Calculated properties

- Ba₃Ti₂O₆ (I4/mmm), (1 0 1) slab, film thickness 3.9 Å: HSE E_vac − E_F 2.42 eV
- Ta₄AuC₂As (P6̄m2), (112̄0) slab, film thickness 4.8 Å: GGA-PBEsol E_vac − E_F 4.17 eV
- V₄WRu (Cmmm), (1 0 0) slab, film thickness 8.4 Å: optB88-vdW E_vac − E_F 4.87 eV
- CoAg2Al2 (R3m), (11-20) surface, 7.0 Å film: HSE E_vac − E_F 4.29 eV
- NbCu₂ (P6₃/mmc), (101̄0) slab, film thickness 12.5 Å: BEEF-vdW E_vac − E_F 4.32 eV
- HfTeSe4, Br substituting for Se (next to 2 Hf and 1 Te) in a sheet, 1 in 24: GGA-PBEsol (remark: doubtful) E_vac − E_F 4.48 eV
- Ag₈Cu (R3̄), (0001) slab, film thickness 13.8 Å: GGA-PBEsol E_vac − E_F 4.53 eV
- TiRhPtZn (I4̄m2), (1 0 0) slab, film thickness 4.0 Å: GGA-PBEsol E_vac − E_F 4.77 eV
- Ba₄InO (I4₁/a), (0 0 1) slab, film thickness 4.5 Å: vdW-DF E_vac − E_F 0.56 eV
- Ca₂Pd₃Sb (P6₃/mmc), (101̄0) slab, film thickness 14.5 Å: HSE E_vac − E_F 2.84 eV
- LaYAuZn (P4mm), (110) surface, 10.2 Å film: HSE E_vac − E_F 3.18 eV
- Ni₃Sn (I4/mmm), (1 0 0) slab, film thickness 7.5 Å: r²SCAN E_vac − E_F 4.66 eV